{"formula": "CsEr3Se5", "sg": "#62", "xc": "r2SCAN+rVV10", "distance to the next valence band [eV]": 0.00}
{"formula": "C12H8B2I2", "sg": "#12", "xc": "r2SCAN+rVV10", "distance to the next valence band [eV]": 0.05}